DFT-PBE gives a neutral V_In center in Pd₅InAs [P4/mmm] (supercell size: 28 atoms, reference: pure elements) (remark: doubtful: it includes the strain energy of another functional's geometry) a formation energy of 2.67 eV.
r2SCAN+rVV10 gives a neutral V_P center (site 2 of 3) in Ga₅AlP₃As₃ [P1] (supercell size: 36 atoms, reference: pure elements) (remark: doubtful: it includes the strain energy of another functional's geometry) a formation energy of 3.85 eV.